DFT results

Within r2SCAN, an O atom (bonded to 3 Ga; 2.62 Å from the defect) at interstitial H (charge -1; as a hydroxyl; nearest metals Ga at 2.3 Å, Zn at 2.8 Å, Ga at 3.0 Å, Ga at 3.1 Å and Ga at 3.1 Å) in a-GaZnO (Ga:Zn = 5:1) (remark: such values missed their lab check; a learned potential made the glass; metals trap two of the electrons, and in HSE06 such forms are almost never as stable as charge +1) is found to have a ¹⁷O quadrupole coupling C_Q (eQV_zz/h) of 5.10 MHz and a ηQ of 0.79.
Within LAK on r2SCAN geometries, an O atom (bonded to 3 In and 1 Zn; 3.98 Å from the defect) at interstitial H (charge +1; as a hydroxyl; nearest metals Zn at 2.5 Å, Ga at 2.6 Å, In at 2.6 Å, Zn at 2.9 Å and In at 3.1 Å) in amorphous InGaZnO4 (cooled at 270 K/ps) (remark: such values missed their lab check; a learned potential made the glass) is found to have a ¹⁷O quadrupole coupling C_Q (eQV_zz/h) of 2.40 MHz.
Within LAK on r2SCAN geometries, an O atom (bonded to 2 In and 2 Zn; to 3 In and 2 Zn without the defect; 3.80 Å from the defect) at interstitial H (charge -1; as a hydroxyl; nearest metals Zn at 2.2 Å, Zn at 2.4 Å, Zn at 2.4 Å, In at 2.6 Å and Zn at 2.7 Å) in a-InZnO (In:Zn = 1:3) (remark: such values missed their lab check; a learned potential made the glass; it may ionize in a larger cell; metals trap two of the electrons, and in HSE06 such forms are almost never as stable as charge +1; includes a lasting rearrangement of the glass) is found to have a ¹⁷O quadrupole coupling C_Q (eQV_zz/h) of -1.59 MHz.
An O atom (bonded to 3 In and 1 Zn; 3.34 Å from the defect) at an O vacancy holding one H (charge +1; as H on metal; the missing O was bonded to 3 In and 1 Ga; nearest metals In at 2.0 Å, In at 2.2 Å, In at 2.3 Å, Ga at 2.8 Å and Zn at 3.2 Å) in amorphous 3:1:2 indium-gallium-zinc oxide was studied in LAK on r2SCAN geometries (remark: such values missed their lab check; a learned potential made the glass), where its ¹⁷O quadrupole coupling C_Q (eQV_zz/h) equals 3.74 MHz.
An O atom (bonded to 3 In and 1 Zn; 3.03 Å from the defect) at an O vacancy holding one H (charge +1; as H on metal; the missing O was bonded to 1 In, 1 Ga and 2 Zn; nearest metals Zn at 1.9 Å, Zn at 2.0 Å, Ga at 2.9 Å, Ga at 3.0 Å and In at 3.7 Å) in amorphous 4:2:3 indium-gallium-zinc oxide was studied in HSE06 on r2SCAN geometries (remark: such values missed their lab check; a learned potential made the glass; includes a lasting rearrangement of the glass), where its ¹⁷O quadrupole coupling C_Q (eQV_zz/h) equals 2.78 MHz.
Within HSE06 on r2SCAN geometries, an O atom (bonded to 1 In and 2 Ga; 3.91 Å from the defect) at interstitial H (charge -1; as H on metal; nearest metals Ga at 1.5 Å, Ga at 2.2 Å, Ga at 2.8 Å, Ga at 3.1 Å and Ga at 3.7 Å) in a-InGaO (In:Ga = 1:2) (remark: such values missed their lab check; a learned potential made the glass; usually not the lowest form at this charge; includes a lasting rearrangement of the glass) is found to have a ¹⁷O quadrupole coupling C_Q (eQV_zz/h) of 4.84 MHz.
An O atom (bonded to 1 Ga and 3 Zn at 1.94 to 2.05 Å) in a-GaZnO (Ga:Zn = 1:1) (pristine, quenched model 1) was studied in r2SCAN (remark: such values missed their lab check; a learned potential made the glass; the sign means little, as η is near 1), where its ¹⁷O quadrupole coupling C_Q (eQV_zz/h) equals -1.87 MHz and its ηQ equals 0.94.
An O atom (bonded to 2 In and 1 Ga at 1.81 to 2.23 Å) in amorphous 3:1:1 indium-gallium-zinc oxide (pristine, quenched model 3) was studied in r2SCAN with semicore states (remark: such values missed their lab check; a learned potential made the glass), where its ¹⁷O quadrupole coupling C_Q (eQV_zz/h) equals 4.93 MHz.
An O atom (bonded to 3 In; 3.86 Å from the defect) at interstitial H (charge -1; as a hydroxyl; nearest metals In at 2.6 Å, Ga at 2.6 Å, Ga at 2.8 Å, In at 2.8 Å and In at 3.1 Å) in amorphous 10:1:1 indium-gallium-zinc oxide was studied in r2SCAN (remark: such values missed their lab check; a learned potential made the glass; it may ionize in a larger cell; metals trap two of the electrons, and in HSE06 such forms are almost never as stable as charge +1; includes a lasting rearrangement of the glass), where its ¹⁷O quadrupole coupling C_Q (eQV_zz/h) equals 4.33 MHz and its ηQ equals 0.44.
Within r2SCAN, an O atom (bonded to 1 In and 2 Zn; 1.58 Å from the defect) at interstitial H (charge -1; as a hydroxyl; nearest metals Zn at 2.4 Å, Zn at 2.4 Å, Zn at 2.5 Å, In at 2.7 Å and In at 3.0 Å) in a-InZnO (In:Zn = 1:1) (remark: such values missed their lab check; a learned potential made the glass; it may ionize in a larger cell; metals trap two of the electrons, and in HSE06 such forms are almost never as stable as charge +1) is found to have a ¹⁷O quadrupole coupling C_Q (eQV_zz/h) of 3.75 MHz and a ηQ of 0.18.
Within r2SCAN, an O atom (bonded to 4 Zn; 3.14 Å from the defect) at an O vacancy holding one H (charge -1; as H on metal; the missing O was bonded to 4 Zn; nearest metals Zn at 1.5 Å, Zn at 1.7 Å, In at 2.1 Å, Zn at 2.7 Å and Zn at 3.3 Å) in amorphous 1:1:4 indium-gallium-zinc oxide (remark: such values missed their lab check; a learned potential made the glass; it may ionize in a larger cell; metals trap two of the electrons, and in HSE06 such forms are almost never as stable as charge +1) is found to have a ¹⁷O quadrupole coupling C_Q (eQV_zz/h) of -2.33 MHz and a ηQ of 0.65.
An O atom (of a hydroxyl; neighbours Ga at 1.87 Å (which has 4 O), Ga at 2.05 Å (5 O); H at 0.997 Å; 1.0 Å from the defect) at interstitial H (charge +1; as a hydroxyl; nearest metals Ga at 2.2 Å, Ga at 2.5 Å, Ga at 2.7 Å, In at 2.8 Å and Ga at 3.3 Å) in amorphous In-Ga-Zn oxide (In:Ga:Zn = 2:2:1) was studied in HSE06 on r2SCAN geometries (remark: such values missed their lab check; a learned potential made the glass; the sign means little, as η is near 1), where its ¹⁷O quadrupole coupling C_Q (eQV_zz/h) equals 4.94 MHz and its ηQ equals 0.84.
Within r2SCAN with semicore states, an O atom (bonded to 1 In and 3 Zn at 1.96 to 2.24 Å) in a-InZnO (In:Zn = 1:5) (pristine, quenched model 1) (remark: such values missed their lab check; a learned potential made the glass) is found to have a ¹⁷O quadrupole coupling C_Q (eQV_zz/h) of -1.73 MHz.
Within r2SCAN, an O atom (bonded to 3 Ga; 3.80 Å from the defect) at an O vacancy (charge 0; the missing O was bonded to 3 Ga; nearest metals Ga at 1.5 Å, Ga at 1.6 Å, Ga at 2.2 Å, Ga at 3.4 Å and Ga at 3.5 Å) in amorphous Ga2O3 (remark: such values missed their lab check; a learned potential made the glass) is found to have a ¹⁷O quadrupole coupling C_Q (eQV_zz/h) of 5.26 MHz and a ηQ of 0.84.
Within r2SCAN, an O atom (bonded to 4 In; 3.21 Å from the defect) at an O vacancy (charge +2; the missing O was bonded to 2 In and 1 Zn; nearest metals Zn at 2.0 Å, In at 2.4 Å, In at 2.5 Å, In at 3.4 Å and In at 3.5 Å) in amorphous 5:1:3 indium-gallium-zinc oxide (remark: such values missed their lab check; a learned potential made the glass) is found to have a ¹⁷O quadrupole coupling C_Q (eQV_zz/h) of -2.67 MHz and a ηQ of 0.40.
An O atom (bonded to 1 In and 2 Ga; 3.53 Å from the defect) at an O vacancy (charge +2; the missing O was bonded to 2 In, 1 Ga and 1 Zn; nearest metals Zn at 2.5 Å, In at 2.8 Å, Ga at 2.8 Å, In at 3.3 Å and In at 3.5 Å) in amorphous In-Ga-Zn oxide (In:Ga:Zn = 3:2:1) was studied in LAK on r2SCAN geometries (remark: such values missed their lab check; a learned potential made the glass; includes a lasting rearrangement of the glass), where its ¹⁷O quadrupole coupling C_Q (eQV_zz/h) equals 4.86 MHz.